Compound; Symmetry; Method; Result
NaAl(SO4)2; R-3; r2SCAN; V/N 12 Å³ per atom
barium silver antimonide Ba₂AgSb; Fm3̄m; r2SCAN+rVV10; "density ρ 5.94 g/cc; decomposition energy (negative if stable) 48 meV/atom; cohesive energy per atom 3.47 eV per atom"